First-principles data

formula & space group & method & result \\
\hline
copper indium aluminum oxide (Cu$_{2}$InAlO$_{4}$) & #164 & GGA-PBE & polycrystalline shear modulus in the Voigt-Reuss-Hill approximation 46.39 GPa; Young's modulus E in the Hill approximation 125.1 GPa; c$_{11}$ 183.9 GPa; c$_{12}$ 80.94 GPa; c$_{13}$ 96.65 GPa \\
calcium selenide (CaSe$_{2}$) & #139 & PET-MAD-S 1.6+D3(BJ) (machine-learned potential) & volume 26.1 Å³ per atom \\